Simulation summary

Q: What does r²SCAN give for tetragonal Ir2SnSi2 [I4/mmm, tetragonal]?
A: The volume-normalized absorption cross section of a small nanosphere in water (400–700 nm) is 17 μm²/μm³ and the volume-normalized absorption cross section of a small nanosphere in water (700–1350 nm) is 5.3 μm²/μm³.

Task: estimate the r²SCAN result for MnRh3Zn3 [R-3m].
Answer: unscreened Drude ħω_p 4.37 eV, lowest principal unscreened plasma frequency 4.01 eV, lowest plasmon energy 12.95 eV, Q_LSP (−ε′/ε″) at 633 nm 0.01, solar absorptance of an opaque sample 42 % and daylight transmission at 10 nm thickness 22 %

Q: What does HSE06 give for monoclinic BaRhAuBi2 [P21/m, monoclinic]?
A: The bandgap calculated with spin–orbit coupling (SOC) is 0.00 eV.

Q: What does r²SCAN give for monoclinic Fe6Al5 [C2/m, monoclinic]?
A: The resistivity–mean free path product along the worst axis is 22.1 ×10⁻¹⁶ Ω m² and the current spin polarization is 76 %.